DFT-HSE06 gives a sheet of HgGeI4 an electron affinity of 4.60 eV.

DFT-PBE gives a 2D form of YCl3 (in-plane εxx = εyy = +1.5%) an electron affinity of 3.22 eV.

DFT-PBE predicts that a 2D form of HfZrS2Se2 (in-plane εxx = εyy = -1%) has an electron affinity of 5.27 eV.

DFT-r2SCAN predicts that a 2D form of ordered WS1.5Se0.5 (remark: doubtful) has an electron affinity of 3.45 eV.